According to r²SCAN, MnScGaS4 [Pnma, no. 62] (T/K = 300) has a κL of 3.1 W m-1 K-1, an isotopically pure κph of 3.1 W m-1 K-1, a lattice thermal conductivity κL for 100 nm grains of 2.0 W m-1 K-1, a phonon thermal diffusivity Dph of 1.7 mm²/s, a CV per unit volume of 1.82 MJ/(m³ K) and a heat-capacity-weighted relative anharmonic linewidth (% of phonon frequency) of 2.6.
According to r2SCAN+U, hexagonal Rb2MnF6 (T/K = 300) has a κL along a of 0.84 W m-1 K-1, a κL,b of 0.84 W m-1 K-1 and a κL along c of 0.67 W m-1 K-1.